First-principles data

MgSiTe3 (P-1), (101) facet / r²SCAN+rVV10 / surface energy 0.25 J/m²
KLa3S2F6 (P4mm), (111) facet / DFT-r2SCAN / surface energy 0.66 J/m²
Pd5Tl3 (Cmcm), (110) surface / DFT-r2SCAN / surface energy 0.95 J/m²
YZrRe2Os2 (Cmc21), (100) surface / DFT-r2SCAN / surface energy 2.59 J/m²
Pd2CuSb (Fm-3m), (221) facet / DFT-r2SCAN / surface energy 1.00 J/m²
ScGe2 (Cmcm), (111) surface / DFT-r2SCAN / surface energy 0.95 J/m²
CsBaAu3 (Cmcm), (010) surface / DFT-r2SCAN / surface energy 0.07 J/m²
Ti5Ru8Ge3 (Pm-3m), (110) facet / DFT-r2SCAN (remark: may be polar) / surface energy 2.53 J/m²
NbTe4 (P4/mcc), (100) surface / r²SCAN+rVV10 / surface energy 0.27 J/m²
Mg2Hf5B8 (P-3m1), (0001) facet / DFT-r2SCAN / surface energy 0.89 J/m²
Sc5MgCu4 (P4/m), (310) facet / DFT-r2SCAN / surface energy 1.41 J/m²
uzonite (tetraarsenic pentasulfide), (001) facet / r²SCAN+rVV10 / surface energy 0.19 J/m²
titanium dioxide (TiO2) (Pm-3m), (310) facet / DFT-r2SCAN / surface energy 1.10 J/m² [experiment: TiO2 (rutile, P42/mnm): mean surface energy 2.2 J/m² (surface enthalpy)]
ScMo(PO4)3 (R-3), (01-12) facet / DFT-r2SCAN / surface energy 0.70 J/m²
Ge5Si3 (P-43m), (100) surface / DFT-r2SCAN / surface energy 1.36 J/m²
bismuth tetratitanate (Bi2Ti4O11) (C2/c), (100) facet / DFT-r2SCAN / surface energy 0.71 J/m²